Computed values

## hexagonal Hg3Th (P63/mmc)
r²SCAN with the coupling to phonons results
linear specific heat coefficient at the r2SCAN level: 6.88 mJ/(mol K²)

## hexagonal Ge3Nd2Zn6 (P-62m)
r²SCAN with the coupling to phonons results
linear specific heat coefficient at the r2SCAN level: 4.27 mJ/(mol K²)

## trigonal HfSTe (P-3m1)
r²SCAN with the coupling to phonons results
linear specific heat coefficient at the r2SCAN level: 1.70 mJ/(mol K²)

## tetragonal DyMgSn (I4/mmm)
r²SCAN with the coupling to phonons results
linear specific heat coefficient at the r2SCAN level: 3.03 mJ/(mol K²)

## tetragonal HfMo6Nb5 (P4/mmm)
r²SCAN with the coupling to phonons results
linear specific heat coefficient at the r2SCAN level: 37.70 mJ/(mol K²)

## rhombohedral La2LiMg16 (R3m)
r²SCAN with the coupling to phonons results
linear specific heat coefficient at the r2SCAN level: 33.06 mJ/(mol K²)

## tetragonal InNb4Ti2Zr (P4/mmm)
r²SCAN with the coupling to phonons results
linear specific heat coefficient at the r2SCAN level: 37.47 mJ/(mol K²)

## LaMg12 (I4/mmm)
r²SCAN with the coupling to phonons results
linear specific heat coefficient at the r2SCAN level: 12.22 mJ/(mol K²)

## tetragonal LiNiPdSb (P4/nmm)
r²SCAN with the coupling to phonons results
linear specific heat coefficient at the r2SCAN level: 6.46 mJ/(mol K²)

## Zr2Nb5Pb (P4/mmm)
r²SCAN with the coupling to phonons results
linear specific heat coefficient at the r2SCAN level: 37.00 mJ/(mol K²)

## TaNb6Al (Pmm2)
r²SCAN with the coupling to phonons results
linear specific heat coefficient at the r2SCAN level: 25.79 mJ/(mol K²)

## cubic GeMo6Os (Pm-3)
r²SCAN with the coupling to phonons results
linear specific heat coefficient at the r2SCAN level: 36.75 mJ/(mol K²)

## trigonal Al3Ca3Si5Sr (P3m1)
r²SCAN with the coupling to phonons results
linear specific heat coefficient at the r2SCAN level: 12.72 mJ/(mol K²)

## Rb2Na2Se (R-3m)
r²SCAN with the coupling to phonons results
linear specific heat coefficient at the r2SCAN level: 5.41 mJ/(mol K²)